{"compound": "TaNF", "space_group": "P3m1", "method": "PBE+D3(BJ)", "density [g/cm³]": 8.828, "⟨dNN⟩ [angstrom]": 2.091, "lattice parameter a [angstrom]": 3.163, "average nearest-neighbor distance at the 3-coordinate N site [angstrom]": 1.995}
{"compound": "Mn3NiF8", "space_group": "P2/m", "method": "SevenNet-l3i5 (machine-learned potential)", "lowest zone-center optical phonon frequency (negative if imaginary) [cm⁻¹]": 61.56}
{"compound": "PtFe3", "space_group": "P4/mmm", "system": "same cell size and shape as MnFe3", "measured": "unstrained PtFe3 (Cu3Au (L1_2) type, ordered, Pm-3m): saturation moment per atom = 2.2 μB (extrapolated to 0 K, magnetization)", "method": "DFT (PBE)", "total magnetic moment per atom [Bohr magnetons per atom]": 1.70}
{"compound": "ZrS2", "system": "sheet, +1.5% uniaxial strain along a shortest lattice vector, other dimensions held", "method": "DFT (LDA)", "lowest zone-center optical phonon frequency (negative if imaginary) [cm⁻¹]": 162.3}
{"compound": "KCrAs2S7", "space_group": "C2", "system": "+0.8% isotropic strain within the (001) plane", "method": "SevenNet-0 (machine-learned potential)", "E_strain [meV per atom]": 0.465, "average in-plane normal stress (+ tensile, − compressive) [GPa]": 0.342}
{"compound": "Al3P2Sb", "space_group": "P3m1", "method": "DFT (PBE)", "theoretical band gap Eg [eV]": 0.21}
{"compound": "Ga2TeSe", "system": "sheet", "method": "r²SCAN+D3(BJ)", "remark": "doubtful", "VBM depth below vacuum [eV]": 5.38}
{"compound": "SnPt2S6", "space_group": "P-3m1", "method": "DFT (LDA)", "remark": "doubtful: it includes the strain energy of another functional's geometry", "formation energy [eV atom⁻¹]": -0.52}
{"compound": "HfTiN", "space_group": "Cmmm", "system": "uniaxially strained by +1.2% along [010]", "method": "DFT (PBE)", "DOS within ~0.2 eV of EF [states/eV per atom]": 0.474, "E_strain [meV per atom]": 2.209, "stress along the uniaxial loading direction (positive for tension) [GPa]": 3.957}
{"compound": "TaNb5N6", "space_group": "R32", "method": "DFT (PBE)", "lattice parameter a [angstrom]": 5.124, "c [angstrom]": 17.30, "density [g/cm³]": 9.238, "⟨dNN⟩ [angstrom]": 2.228, "shortest Nb–X distance (X in the first shell) [angstrom]": 2.231, "maximum first-shell bond length around niobium [angstrom]": 2.242}
{"compound": "TaWSe4", "space_group": "P-6m2", "system": "uniaxially strained by +0.75% along [11-20]", "method": "PBE+D3(BJ)", "volume per atom [Å³/atom]": 20.5}
{"compound": "Na2LiCo3O6", "space_group": "C2/m", "system": "+3% biaxial strain in the (001) plane", "method": "PET-OMat-S (machine-learned potential)", "E_strain [meV per atom]": 11.34, "average in-plane normal stress (+ tensile, − compressive) [GPa]": 6.399}
{"compound": "YAlO3", "space_group": "R-3c", "system": "at 4 GPa", "method": "DFT (LDA)", "theoretical band gap Eg [eV]": 4.99}
{"compound": "SnGeSi2O8", "space_group": "Cmmm", "system": "+1.6% biaxial strain in the (001) plane, other dimensions held", "method": "rigid-ion Morse (force field)", "E_strain [meV per atom]": 8.980, "average in-plane normal stress (+ tensile, − compressive) [GPa]": 9.060}
{"compound": "HfSSe", "space_group": "P3m1", "method": "DFT (PBE)", "remark": "doubtful: it includes the strain energy of another functional's geometry", "formation energy [eV atom⁻¹]": -1.44}
{"compound": "FePtNi", "space_group": "P3m1", "method": "DFT (r2SCAN)", "DOS within ~0.2 eV of EF [states/eV per atom]": 0.757, "Fermi velocity averaged over the Fermi surface [10⁵ m/s]": 4.491, "spin polarisation of the electronic states near the Fermi level [%]": -58.53, "highest spin moment of any atom [Bohr magnetons]": 3.053}
{"compound": "Zn3STe2", "space_group": "P3m1", "method": "HSE06@PBE", "theoretical band gap Eg [eV]": 1.23}
{"compound": "ordered Cd0.5Zn0.5O", "space_group": "Cm", "system": "-3% isotropic strain within the (001) plane", "method": "DFT (r2SCAN)", "average in-plane normal stress (+ tensile, − compressive) [GPa]": -3.884}
{"compound": "MnFeCo", "space_group": "I4mm", "system": "uniaxially strained by -2% along [100]", "method": "DFT (PBEsol)", "total magnetic moment per atom [Bohr magnetons per atom]": 2.09}
{"compound": "BiSbSeTe2", "system": "two-dimensional (2D) nanosheet, both in-plane lattice constants changed by +1%", "method": "rVV10", "remark": "doubtful", "VBM depth below vacuum [eV]": 5.51}
{"compound": "GeSi2O6", "space_group": "C2", "method": "HSE06@PBE", "theoretical band gap Eg [eV]": 6.30}
{"compound": "HfPtS4", "space_group": "P2/m", "system": "uniaxially strained by -2% along [100]", "method": "MACE-MPA-0+D3(BJ) (machine-learned potential)", "E_strain [meV per atom]": 1.190, "stress along the uniaxial loading direction (positive for tension) [GPa]": -0.926}
{"compound": "Ba2HfO4", "space_group": "I4/mmm", "system": "uniaxially strained by -2% along [001]", "method": "DFT (PBEsol)", "lowest zone-center optical phonon frequency (negative if imaginary) [cm⁻¹]": 90.74}
{"compound": "Au2ZnSiS4", "space_group": "I-42m", "system": "at 2 GPa", "method": "HSE06@PBE", "theoretical direct gap Eg,dir [eV]": 1.375}